Calculations on the ligand transfer F* + SiHCl(CH3)2 → Cl* + SiHF(CH3)2, which hands Cl to a top Pb atom (originally bonded to 7 F) on (111) crystal plane of beta-phase PbF₂, as a surface (1.35 nm² cell) with r2SCAN+rVV10 yield a transition-state Bader charge of the reacting Pb atom of 1.58 e, a transition-state Bader charge of the reacting F atom of -0.89 e, a transition-state Bader charge of the reacting Si atom of 2.96 e and a transition-state Bader charge of the reacting Cl atom of -0.75 e.